Calculated properties

Crystal; Space group; Theory; Result
Sc3Zn2Al2; C2/m; DFT (r2SCAN); "n(Sc 3d) per atom summed over filled states 2.1; band center ε_3d − E_F of occupied Sc states -1.75 eV; n(Zn 3d) per atom summed over filled states 9.9; band center ε_3d − E_F of occupied Zn states -7.75 eV; n(Al 3p) per atom summed over filled states 2.8; band center ε_3p − E_F of occupied Al states -2.57 eV"
Sc3PtAu2In3; #189; DFT (r2SCAN); "n(Sc 3d) per atom summed over filled states 1.8; band center ε_3d − E_F of occupied Sc states -2.05 eV; n(Pt 5d) per atom summed over filled states 9.0; band center ε_5d − E_F of occupied Pt states -3.61 eV; n(Au 5d) per atom summed over filled states 9.5; band center ε_5d − E_F of occupied Au states -5.20 eV"
AgPt2O6; P-31m; DFT (r2SCAN); "n(Ag 4d) per atom summed over filled states 9.3; band center ε_4d − E_F of occupied Ag states -3.19 eV; n(Pt 5d) per atom summed over filled states 7.4; band center ε_5d − E_F of occupied Pt states -4.53 eV; n(O 2p) per atom summed over filled states 4.8; band center ε_2p − E_F of occupied O states -3.81 eV"
SrCaZn2Ga2; #164; DFT (r2SCAN); "n(Zn 3d) per atom summed over filled states 10; band center ε_3d − E_F of occupied Zn states -7.30 eV; n(Ga 4s) per atom summed over filled states 1.6; band center ε_4s − E_F of occupied Ga states -6.13 eV; n(Ga 4p) per atom summed over filled states 3.4; band center ε_4p − E_F of occupied Ga states -1.76 eV"